Within r2SCAN, SrPdP2O6 in R3 is found to have a me* of 0.68 m0.